Tb$_{2}$Ta$_{2}$C$_{3}$ (space group R$\bar{3}$m) by DFT-r2SCAN → crystallographic density D$_{x}$ 11.16 g/cm3, N(E$_{F}$) 0.332 per eV per atom
Na$_{5}$GaGe$_{2}$ (space group P2$_{1}$/m) by DFT-r2SCAN → crystallographic density D$_{x}$ 2.62 g/cm3, energy relative to competing phases -32 meV atom⁻¹, cohesive energy (E$_{coh}$) 2.20 eV/atom
In$_{15}$Ge$_{16}$ReTe$_{48}$ (space group C2) by r2SCAN+rVV10 → crystallographic density D$_{x}$ 6.02 g/cm3, energy relative to competing phases 18 meV atom⁻¹, cohesive energy (E$_{coh}$) 3.15 eV/atom, N(E$_{F}$) 0.00 per eV per atom
NiIn$_{24}$As$_{7}$Se$_{48}$ (space group P1) by r2SCAN+rVV10 → crystallographic density D$_{x}$ 5.45 g/cm3, energy relative to competing phases 46 meV atom⁻¹, cohesive energy (E$_{coh}$) 3.25 eV/atom
CaZn$_{2}$Se$_{3}$ (space group Cc) by r2SCAN+rVV10 → crystallographic density D$_{x}$ 4.36 g/cm3, energy relative to competing phases 164 meV atom⁻¹, cohesive energy (E$_{coh}$) 3.45 eV/atom
NaCl-type ZrSe by DFT-r2SCAN → crystallographic density D$_{x}$ 6.89 g/cm3, cohesive energy (E$_{coh}$) 5.27 eV/atom, N(E$_{F}$) 0.77 per eV per atom
TaMoN (space group P4/nmm) by DFT-PBEsol → crystallographic density D$_{x}$ 13.27 g/cm3, energy relative to competing phases 1 meV atom⁻¹, N(E$_{F}$) 0.24 per eV per atom
Cu$_{5}$Si (space group P$\bar{6}$2m) by DFT-r2SCAN → crystallographic density D$_{x}$ 8.31 g/cm3, energy relative to competing phases 15 meV atom⁻¹, cohesive energy (E$_{coh}$) 4.08 eV/atom, N(E$_{F}$) 0.31 per eV per atom [measured: Cu5Si (γ, β-Mn type, P4132): density 7.94 g/cm³]
1:2 ordered perovskite Ba$_{3}$MgNb$_{2}$O$_{9}$ by DFT-r2SCAN → crystallographic density D$_{x}$ 6.18 g/cm3, energy relative to competing phases -58 meV atom⁻¹, cohesive energy (E$_{coh}$) 6.30 eV/atom [measured: density 6.236 g/cm³ (1:2 ordered hexagonal perovskite, theoretical density from lattice parameters)]
Co2CuSnGe (space group P-6m2) by r2SCAN+rVV10 → crystallographic density D$_{x}$ 8.69 g/cm3, energy relative to competing phases 167 meV atom⁻¹, cohesive energy (E$_{coh}$) 4.22 eV/atom, N(E$_{F}$) 0.33 per eV per atom
Eu$_{2}$Co$_{2}$I (space group P6$_{3}$/mmc) by DFT-r2SCAN → crystallographic density D$_{x}$ 7.15 g/cm3, energy relative to competing phases -17 meV atom⁻¹, cohesive energy (E$_{coh}$) 3.60 eV/atom, N(E$_{F}$) 0.63 per eV per atom
chalcopyrite CuGaS2 (space group I-42d) by DFT-r2SCAN → crystallographic density D$_{x}$ 4.41 g/cm3, cohesive energy (E$_{coh}$) 3.87 eV/atom [measured: density 4.35 g/cm³ (gallite, calculated from X-ray cell)]
LiBiMgO$_{4}$ (space group Imma) by DFT-r2SCAN → crystallographic density D$_{x}$ 6.03 g/cm3, energy relative to competing phases 49 meV atom⁻¹, cohesive energy (E$_{coh}$) 4.18 eV/atom
SnTe (space group Cmcm) by optB86b-vdW → crystallographic density D$_{x}$ 6.47 g/cm3, energy relative to competing phases 33 meV atom⁻¹ [measured: SnTe (Fm-3m): density 6.45 g/cm³ (298 K)]
kravtsovite (PdAg$_{2}$S) by DFT-r2SCAN → crystallographic density D$_{x}$ 8.46 g/cm3, energy relative to competing phases 38 meV atom⁻¹, cohesive energy (E$_{coh}$) 3.39 eV/atom, N(E$_{F}$) 0.10 per eV per atom
Sc$_{3}$PtZn$_{2}$ (space group P$\bar{3}$m1) by DFT-r2SCAN → crystallographic density D$_{x}$ 7.06 g/cm3, energy relative to competing phases -4 meV atom⁻¹, cohesive energy (E$_{coh}$) 4.19 eV/atom, N(E$_{F}$) 0.64 per eV per atom
Ca$_{3}$Ni$_{2}$In$_{3}$ (space group P$\bar{6}$2m) by DFT-r2SCAN → crystallographic density D$_{x}$ 5.09 g/cm3, energy relative to competing phases 145 meV atom⁻¹, cohesive energy (E$_{coh}$) 3.14 eV/atom, N(E$_{F}$) 0.76 per eV per atom
Sr2HgIn3 (space group Cm) by DFT-r2SCAN → crystallographic density D$_{x}$ 6.81 g/cm3, energy relative to competing phases 17 meV atom⁻¹, cohesive energy (E$_{coh}$) 2.47 eV/atom, N(E$_{F}$) 0.33 per eV per atom
BaAg2Au3 (space group Cmcm) by DFT-r2SCAN → crystallographic density D$_{x}$ 11.01 g/cm3, energy relative to competing phases 39 meV atom⁻¹, cohesive energy (E$_{coh}$) 3.41 eV/atom, N(E$_{F}$) 0.34 per eV per atom
La$_{2}$C$_{2}$S (space group C2/c) by DFT-r2SCAN → crystallographic density D$_{x}$ 5.33 g/cm3, energy relative to competing phases 35 meV atom⁻¹, cohesive energy (E$_{coh}$) 6.41 eV/atom, N(E$_{F}$) 0.30 per eV per atom
RbAgHfTe$_{3}$ (space group P2$_{1}$/m) by DFT-r2SCAN → crystallographic density D$_{x}$ 6.33 g/cm3, energy relative to competing phases -5 meV atom⁻¹, cohesive energy (E$_{coh}$) 3.72 eV/atom
Sc2PdAg (space group Fm-3m) by DFT-r2SCAN → crystallographic density D$_{x}$ 6.70 g/cm3, energy relative to competing phases 13 meV atom⁻¹, cohesive energy (E$_{coh}$) 4.33 eV/atom, N(E$_{F}$) 0.71 per eV per atom
Y$_{3}$AsO$_{6}$ (space group R$\bar{3}$) by DFT-r2SCAN → crystallographic density D$_{x}$ 5.07 g/cm3, energy relative to competing phases 197 meV atom⁻¹, cohesive energy (E$_{coh}$) 6.30 eV/atom
γ-NaFeO$_{2}$ by r2SCAN+U → crystallographic density D$_{x}$ 3.31 g/cm3, energy relative to competing phases 10 meV atom⁻¹ [measured: NaFeO2 (phase not stated): density 4.05 g/cm³]
2H-SnS2 (space group P-3m1) by rev-vdW-DF2 → crystallographic density D$_{x}$ 4.38 g/cm3, energy relative to competing phases -35 meV atom⁻¹ [measured: density 4.5 g/cm³ (berndtite, synthetic)]
Ti3MoIr2 (space group Cmmm) by DFT-r2SCAN → crystallographic density D$_{x}$ 11.54 g/cm3, energy relative to competing phases -9 meV atom⁻¹, cohesive energy (E$_{coh}$) 6.45 eV/atom, N(E$_{F}$) 0.37 per eV per atom
RbAuTe (space group Pmma) by DFT-r2SCAN → crystallographic density D$_{x}$ 6.12 g/cm3, energy relative to competing phases -69 meV atom⁻¹, cohesive energy (E$_{coh}$) 2.93 eV/atom
calcite-type ScBO$_{3}$ by DFT-r2SCAN → crystallographic density D$_{x}$ 3.44 g/cm3, energy relative to competing phases -18 meV atom⁻¹, cohesive energy (E$_{coh}$) 7.02 eV/atom [measured: density 3.45 g/cm³ (calcite type)]
TmNbSi (space group P4/nmm) by DFT-r2SCAN → crystallographic density D$_{x}$ 7.98 g/cm3, energy relative to competing phases -33 meV atom⁻¹, N(E$_{F}$) 0.39 per eV per atom
Ga$_{3}$AlSb$_{4}$ (space group I$\bar{4}$2m) by DFT-r2SCAN → crystallographic density D$_{x}$ 5.18 g/cm3, energy relative to competing phases 2 meV atom⁻¹, cohesive energy (E$_{coh}$) 3.03 eV/atom
Tm$_{7}$Ta$_{8}$VC$_{16}$ (space group P$\bar{1}$), no spin by DFT-r2SCAN → crystallographic density D$_{x}$ 12.02 g/cm3, N(E$_{F}$) 0.199 per eV per atom
2H-TaS$_{2}$ (space group P6$_{3}$/mmc) by r2SCAN+rVV10 → crystallographic density D$_{x}$ 6.96 g/cm3, energy relative to competing phases -12 meV atom⁻¹, N(E$_{F}$) 0.56 per eV per atom [measured: density 6.86 g/cm³ (hexagonal)]